{"formula": "Ga on As's site near the interface of Al2O3 on cation-terminated In0.5Ga0.5As(001)", "case": "5.0 Å into the In0.5Ga0.5As from interface 1, the upper cation-terminated (001) face of In0.5Ga0.5As against Al2O3, at a site bonded to 2 Ga + 2 In", "xc": "TASK", "remark": "one site in one model; the same calculation in HSE06 missed its lab check", "(0/-1) charge transition level above the VBM of In0.5Ga0.5As [eV]": 0.32, "(-1/-2) charge transition level above the VBM of In0.5Ga0.5As [eV]": 0.73}